DFT results

When triclinic niobium vanadium sulfide NbVS$_6$ in P$\bar{1}$ is calculated with rev-vdW-DF2, the mean distance from V to its 8 nearest neighbours is 2.477 Å.

We ran r2SCAN meta-GGA on Nb3V5Pd in Imm2 and found that its mean distance from V to its 8 nearest neighbours is 2.671 Å.